Calculated properties

Formula & Symmetry & Method & Remark & Result & expt. \\
\hline
NaUGeO5 & C2/c & r2SCAN+U & - & absolute value of the spin moment μ$_S$ at the U site (SOC included) 0.83 μ_B & - \\
GaGeI$_3$ & Cmcm, no. 63 & r2SCAN+rVV10 & - & I 5p PDOS per atom integrated over occupied states 5.1; centroid of the occupied I 5p PDOS (E$_{VBM}$ = 0) -2.14 eV & - \\
SrMgAuSn$_2$ & I$\bar{4}$m2, no. 119 & r2SCAN & - & ⟨V$_{Bader}$⟩(Sr) 21.0 Å³; ⟨V$_{Bader}$⟩(Mg) 7.2 Å³; ⟨V$_{Bader}$⟩(Au) 31.4 Å³; ⟨V$_{Bader}$⟩(Sn) 35.3 Å³ & - \\
RuNbO$_4$ & I4$_1$md, no. 109 & r2SCAN & - & Ru 4d partial density of states at the Fermi level per eV per Ru atom 0.47; Nb 4d partial density of states at the Fermi level per eV per Nb atom 0.035; O 2p partial density of states at the Fermi level per eV per O atom 0.036 & - \\
Rb$_2$CuMnSe$_4$ & Fddd, no. 70 & r2SCAN+rVV10 & - & average on-site plus induced spin moment μ$_s$ per Mn 2 μ_B & - \\
BaPd$_5$ & P6/mmm, no. 191 & r2SCAN & metallic, and in good metals electrons carry most of the heat & electronic heat conductivity λ$_e$ at room temperature by the Wiedemann–Franz–Lorenz law 27 W/(m K); B/G 2.68; compressional wave velocity 4.18 km/s; transverse sound velocity 2.08 km/s; v$_m$ 2.34 km/s; Debye temperature 259 K; glass limit of κ$_{lat}$ 0.64 W/(m K) & - \\
Ag$_2$InSiTe$_4$ & Fmm2, no. 42 & r2SCAN+rVV10 & - & CIE 1976 lightness 59; color coordinate a* 1; color parameter b* -6; chroma in the CIE L*a*b* colour space 6 & - \\
TiSeO3F2 & P21/c & r2SCAN+rVV10 & - & energy above hull (E$_{hull}$) 0.0 meV atom⁻¹; E$_{coh}$ per atom 4.95 eV per atom; crystal density 3.70 g cm⁻³ & - \\
Tl2CdGeS4 & I-42m & r2SCAN+rVV10 & - & NN Ge–S separation 2.24 Å; NN Cd–S separation 2.57 Å; NN Tl–S separation 3.22 Å & - \\
KCuIrBr6 & C2 & HSE06 & - & calculated E$_{gap}$ 1.40 eV & - \\
MoCrCoIr & Pmmm, no. 47 & r2SCAN & - & ε″ (interband, 0.5 eV) 61; ε″ (interband, 0.75 eV) 41; ε″ (interband, 1 eV) 37; ε″ (interband, 1.25 eV) 41; ε″ (interband, 1.5 eV) 50; ε″ (interband, 2 eV) 42 & - \\
Ti4GaP & P4/mcc & r2SCAN & - & second-order elastic constant C$_{11}$ 243 GPa; second-order elastic constant C$_{12}$ 97.7 GPa; second-order elastic constant C$_{13}$ 84.0 GPa; second-order elastic constant C$_{33}$ 266 GPa; second-order elastic constant C$_{44}$ 123 GPa; second-order elastic constant C$_{66}$ 96.7 GPa & - \\
Cs$_3$ZnBr$_5$ & I4/mcm, no. 140 & r2SCAN+rVV10 & - & bulk modulus K 14 GPa & - \\
HgV$_4$O$_{10}$ & C2/m, no. 12 & r2SCAN+U & metallic, and in good metals electrons carry most of the heat & B/G 2.04; compressional wave velocity 4.85 km/s; transverse sound velocity 2.64 km/s; v$_m$ 2.95 km/s; Debye temperature 373 K; glass limit of κ$_{lat}$ 1.0 W/(m K) & - \\
ScPtCu$_4$ & F$\bar{4}$3m, no. 216 & r2SCAN & - & CIE 1976 lightness 76; color coordinate a* 0.00; color parameter b* -7; chroma in the CIE L*a*b* colour space 7 & - \\
MgAgGa$_{14}$ & P4/mmm, no. 123 & r2SCAN & - & Drude plasma energy ħΩ_p 8.22 eV; rms Fermi velocity ⟨v_F²⟩^(1/2) 12.1 ×10⁵ m/s; ρλ 9.38 ×10⁻¹⁶ Ω m²; lowest free-carrier plasma energy 7.56 eV; highest plasma frequency ω$_p$ in any direction 8.54 eV; ρ$_{0λ}$ along the best axis 8.83 ×10⁻¹⁶ Ω m² & - \\
YNi$_2$As$_2$ & I4/mmm, no. 139 & r2SCAN & - & ε″ (interband, 3 eV) 10; ε″ (interband, 5 eV) 8.6 & - \\
211 MAX phase Ta$_2$AlC & - & r2SCAN & - & bulk modulus K 208 GPa & bulk modulus 251 GPa (MAX phase) \\
C$_{12}$H$_8$N$_4$O & Fdd2, no. 43 & r2SCAN+rVV10 & - & second-order elastic constant C$_{11}$ 14.7 GPa; second-order elastic constant C$_{12}$ 10.0 GPa; second-order elastic constant C$_{13}$ 10.1 GPa; second-order elastic constant C$_{22}$ 21.8 GPa; second-order elastic constant C$_{23}$ 9.0 GPa; second-order elastic constant C$_{33}$ 17.6 GPa & - \\
HfCoIrIn & F$\bar{4}$3m, no. 216 & r2SCAN & - & density of states at the Fermi level with spin-orbit coupling 0.28 per eV per atom & - \\
PtAl$_6$Si$_2$ & P$\bar{6}$2m, no. 189 & r2SCAN & - & ε″ (interband, 3 eV) 26; ε″ (interband, 5 eV) 5.6 & - \\
SrPt4B4 & I4/m & r2SCAN & - & bulk modulus K 182 GPa & - \\
C$_{12}$H$_{21}$NO$_3$S & P2$_1$, no. 4 & r2SCAN+rVV10 & - & NN H–O separation 1.01 Å; NN H–N separation 1.02 Å; NN C–H separation 1.09 Å; NN C–O separation 1.22 Å; first-neighbor distance r(C–C) 1.50 Å; NN O–S separation 1.51 Å & - \\
ZrWIr$_6$ & P$\bar{6}$m2, no. 187 & r2SCAN & - & atomic volume 14.9 Å^3/atom & - \\
La$_2$MnRh$_4$Ge$_3$ & P$\bar{4}$m2, no. 115 & r2SCAN & - & lanthanum electric field gradient (V$_{zz}$) -3.13 ×10²¹ V/m²; η$_Q$(La) 0.75; magnitude of C$_Q$(La) 15.6 MHz; max. NQR freq. (La) 3.14 MHz; manganese electric field gradient (V$_{zz}$) 2.20 ×10²¹ V/m²; η$_Q$(Mn) 0.00 & - \\
La$_2$ScPt$_3$Si$_4$ & P$\bar{4}$m2, no. 115 & r2SCAN & - & avg. Bader charge (La) 1.59 e; avg. Bader charge (Sc) 1.53 e; avg. Bader charge (Pt) -1.80 e; avg. Bader charge (Si) 0.17 e & - \\
La4Y3ScS8 & R-3m & r2SCAN & - & ε″ (interband, 0.5 eV) 43; ε″ (interband, 0.75 eV) 9.7; ε″ (interband, 1 eV) 4.0; ε″ (interband, 1.25 eV) 2.6; ε″ (interband, 1.5 eV) 2.0; ε″ (interband, 2 eV) 1.9 & - \\
MgZnNiF$_6$ & P$\bar{3}$1c, no. 163 & r2SCAN+U shifted to the HSE06 gap & - & static refractive index n(0) 1.49; optical permittivity ε$_{opt}$ 2.23; optical constant n at 589 nm 1.50; long-wavelength Δn 0.019; birefringence value (Δn) at λ = 589 nm 0.019; Abbe coefficient 83 & - \\
Gd$_4$PdCd & F$\bar{4}$3m, no. 216 & r2SCAN & - & ⟨V$_{Bader}$⟩(Gd) 25.2 Å³; ⟨V$_{Bader}$⟩(Pd) 32.0 Å³; ⟨V$_{Bader}$⟩(Cd) 32.8 Å³ & - \\
Cr$_2$Pt$_9$In & P4/mmm, no. 123 & r2SCAN & - & Cr 3d PDOS per atom integrated over occupied states 4.9; centroid of the occupied Cr 3d PDOS (E$_F$ = 0) -2.09 eV; Pt 5d PDOS per atom integrated over occupied states 9.0; centroid of the occupied Pt 5d PDOS (E$_F$ = 0) -3.51 eV; In 5s PDOS per atom integrated over occupied states 1.2; centroid of the occupied In 5s PDOS (E$_F$ = 0) -6.66 eV & - \\
YbCu$_2$ & Imma, no. 74 & r2SCAN & - & ε″ (interband, 0.5 eV) 91; ε″ (interband, 0.75 eV) 74; ε″ (interband, 1 eV) 41; ε″ (interband, 1.25 eV) 29; ε″ (interband, 1.5 eV) 24; ε″ (interband, 2 eV) 16 & - \\
Ti4Fe & I4/mmm & r2SCAN & - & Drude plasma energy ħΩ_p 3.34 eV; rms Fermi velocity ⟨v_F²⟩^(1/2) 2.75 ×10⁵ m/s; ρλ 13.0 ×10⁻¹⁶ Ω m²; lowest free-carrier plasma energy 2.22 eV; highest plasma frequency ω$_p$ in any direction 3.78 eV; ρ$_{0λ}$ along the best axis 9.97 ×10⁻¹⁶ Ω m² & - \\